* Na2TaNbO6 (Fm-3m): HSE06@PBE calculated electronic band gap 3.80 eV
* Zn4SSe3 (R3m): HSEsol calculated Eg^dir 2.420 eV